First-principles data

Cu3Sn2Sb (space group P4/mmm) was studied in r²SCAN, where its calculated density equals 8.168 g/cm3, its average nearest-neighbour interatomic distance equals 2.910 angstrom, its unit-cell parameter a equals 3.143 angstrom and its mean Sn-site bond distance (CN = 12) equals 2.986 angstrom.
FeGa2S4 (space group P-3m1) (spins alternating (10-10) planes) was studied in rev-vdW-DF2, where its calculated density equals 3.870 g/cm3 and its average nearest-neighbour interatomic distance equals 2.293 angstrom.
Ta2Cu3 (space group I4/mmm) was studied in r²SCAN, where its calculated density equals 12.94 g/cm3, its average nearest-neighbour interatomic distance equals 2.644 angstrom, its unit-cell parameter a equals 2.773 angstrom, its lattice constant c equals 18.45 angstrom and its mean Ta-site bond distance (CN = 14) equals 2.882 angstrom.
Within GGA-PBEsol, FeCo5Mg2 (space group I4/mmm) is found to have a calculated density of 6.858 g/cm3, an average nearest-neighbour interatomic distance of 2.448 angstrom, a unit-cell parameter a of 3.994 angstrom, a lattice constant c of 12.12 angstrom and a mean Mg-site bond distance (CN = 14) of 2.748 angstrom.